DFT results

According to PET-OMat-S (machine-learned potential), Mo₂HfN₃ (C2/m, No. 12) has a bulk modulus K of 294 GPa.